DFT results

Mo_5/1T-PtSe2 (monolayer), no chemical reaction with the support by rev-vdW-DF2 (remark: the same calculation in r2SCAN+rVV10 missed its lab check; rests on an intact structure that is metastable against reacting with the surface; the flat form isn't level) → energy of the heaped or upright form less the flat-lying form -1.17 eV
DyAlO3 in its perovskite form, orthorhombic Pnma, fully relaxed, pseudocubic setting with a ≤ b ≤ c by r2SCAN+rVV10 → lattice parameter a 3.681 angstrom, unit-cell dimension b 3.699 angstrom, unit-cell edge length c 3.699 angstrom, V per formula unit 50.35 Å3
bulk SiGe (F-43m) in which Bi substitutes for 6.25% of the Ge (N_Bi = 1.5×10²¹ cm⁻³), ordered alloy, neutral dopants in a periodic supercell, undoped r2SCAN lattice parameters, without SOC by HSE06 on r2SCAN geometries (remark: this method missed its lab check) → calculated change in the gap between the host-like VBM and CBM on doping -0.149 eV
gas-phase reaction RhCp(CO)(thf) → RhCp(thf) + CO, thf: tetrahydrofuran by a collision-limit estimate on PBE0-D3(BJ) (remark: not checked against measurements) → upper bound on log10(k∞/s⁻¹) at 200 °C -5.3, upper bound on log10(k∞/s⁻¹) at 300 °C -1.2, upper bound on log10(k∞/s⁻¹) at 400 °C 1.8
amorphous phase of InGaZnO4 (3 K/ps quench), O atom (bonded to 1 In, 1 Ga and 2 Zn; 3.02 Å from the defect) at interstitial H (charge -1; as H on metal; nearest metals Zn at 1.6 Å, Ga at 2.0 Å, Zn at 2.2 Å, Zn at 2.8 Å and Ga at 2.9 Å) by DFT-r2SCAN (remark: not checked against measurements; a learned potential made the glass; usually not the lowest form at this charge; without the cell's charged background, about 0.2 eV higher per unit of positive charge; with the core hole its sign may differ) → O 1s BE shift (initial state only) vs. mean O BE of the defect-free film 0.14 eV, O 1s binding energy shift in the initial-state approximation, relative to the same atom without the defect 0.12 eV
HZO (space group Pc, #7), (H_i + Y_Hf) complex, polar orthorhombic phase, Hf and Zr in alternate (001) planes, charge 0, C1 symmetry, local vibrational mode: the highest of 2, mainly a stretch of O-H by PBEsol at r2SCAN's lattice → ω_harm 3373 cm^-1
amorphous Si3N4 with 4.3 NH2 and 4.3 NH per nm², HCOOH adsorbed, 1.16 nm² cell by rev-vdW-DF2//r2SCAN+rVV10 (remark: not checked against measurements; one patch of a glass that a learned potential made; the slab has a lower form) → non-dissociative adsorption energy (negative if bound) -0.95 eV
w-GaN:B with B at 20.8% of cation sites, single-domain, fully relaxed Ga38B10N48 supercell, one special quasi-random structure by DFT-PBEsol (remark: not checked against measurements) → elastic stiffness constant C11 400 GPa, elastic stiffness constant C12 138 GPa, elastic stiffness constant C13 94 GPa, elastic stiffness constant C33 382 GPa, elastic stiffness constant C44 103 GPa